rev-vdW-DF2 run on Mo(CO)6 adsorbed on Mo(110) with an O precoverage of 4.6 nm⁻², 1.75 nm² cell finished: net Bader charge on the adsorbate = -2.67 e, work function change on adsorption = 0.20 eV, highest harmonic wavenumber of the adsorbate = 2040 cm-1
r²SCAN+rVV10 run on tricarbonyl(2,3-dimethylbutadiene)ruthenium adsorbed on Ru(0001), with a full layer of H in fcc hollows, coverage 0.99 per nm², intact finished: net Bader charge on the adsorbate = 0.00 e, work function change on adsorption = 0.48 eV